First-principles data

Compound	Space group	System	Functional	Upper cut-off frequency enclosing 50% of the integrated spectral thermal conductivity κ(ω) [1/cm]	Upper cut-off frequency enclosing 90% of the integrated spectral thermal conductivity κ(ω) [1/cm]
I6O18Rb2Sn	R-3	at T = 300 K	r2SCAN	34	151
FeSb2Se4	C2/m	at T = 300 K	r2SCAN+rVV10	34	104